[r2SCAN] PbGe7 (P3m1): mean density of states in a window of roughly ±0.2 eV centred on EF = 0.122 states/eV per atom
[revTPSS] HfTi2BaO6 (P4/mmm): mean density of states in a window of roughly ±0.2 eV centred on EF = 0.465 states/eV per atom
[rSCAN] L12 Al3Lu (Pm-3m), on the lattice of LuGa3 (remark: doubtful): mean density of states in a window of roughly ±0.2 eV centred on EF = 0.299 states/eV per atom
[PBEsol] VW2N3 (Immm), on the lattice of Nb2VN3: mean density of states in a window of roughly ±0.2 eV centred on EF = 0.758 states/eV per atom, spin polarization near the Fermi level = 33.88 %, largest local magnetic moment (spin contribution) = 1.395 Bohr magnetons
[LDA] Pb3Sn2Si3 (P3m1): mean density of states in a window of roughly ±0.2 eV centred on EF = 0.133 states/eV per atom
[LAK] hexagonal NiSb, -2% uniaxial strain along [0001]: mean density of states in a window of roughly ±0.2 eV centred on EF = 0.486 states/eV per atom, average Fermi velocity = 6.195 10⁵ m/s, E_strained − E_unstrained = 2.830 meV atom⁻¹, stress along the uniaxial loading direction (positive for tension) = -2.582 GPa
[PBEsol] RhCuAl (Imma), at 12 GPa: mean density of states in a window of roughly ±0.2 eV centred on EF = 0.438 states/eV per atom
[PBE] Ni2RuPtSi4 (Pm), -0.8% biaxial strain in the (001) plane: mean density of states in a window of roughly ±0.2 eV centred on EF = 0.287 states/eV per atom, E_strained − E_unstrained = 1.555 meV atom⁻¹, mean in-plane stress (negative in compression) = -2.333 GPa
[PBEsol] Rh6NbTa (P4/mmm) (remark: doubtful): mean density of states in a window of roughly ±0.2 eV centred on EF = 0.540 states/eV per atom
[LDA] rock-salt ZrC, +4.5% uniaxial strain along [001]: mean density of states in a window of roughly ±0.2 eV centred on EF = 0.151 states/eV per atom, average Fermi velocity = 5.562 10⁵ m/s, E_strained − E_unstrained = 32.96 meV atom⁻¹, stress along the uniaxial loading direction (positive for tension) = 17.59 GPa
[PBE+D3(BJ)] VWS4 (P-6m2), +1% biaxial strain in the (0001) plane, other dimensions held: mean density of states in a window of roughly ±0.2 eV centred on EF = 0.297 states/eV per atom, spin polarization near the Fermi level = -45.13 %, largest local magnetic moment (spin contribution) = 0.648 Bohr magnetons
[r2SCAN] LaCeH6 (R-3m): mean density of states in a window of roughly ±0.2 eV centred on EF = 1.065 states/eV per atom, spin polarization near the Fermi level = 99.59 %, largest local magnetic moment (spin contribution) = 0.893 Bohr magnetons